First-principles data

- ordered In₀.₅Al₀.₅As₀.₂₅P₀.₇₅ [P3m1, #156]: LC-ωPBE calculated smallest valence-to-conduction band gap at the same k-point 6.519 eV
- BaTe [Pm-3m]: rVV10 calculated smallest valence-to-conduction band gap at the same k-point 0.932 eV